DFT results

| Formula | Space group | Functional | Bulk modulus [GPa] |
|---|---|---|---|
| Heusler AlMnIr2 | - | r2SCAN | 237 |
| Sr3Pd2P4 | C2/m | r2SCAN | 75 |